Within DFT-r2SCAN, Fr3LaSb2O6 (P-3m1) is found to have an enthalpy of formation of -2.07 eV atom⁻¹.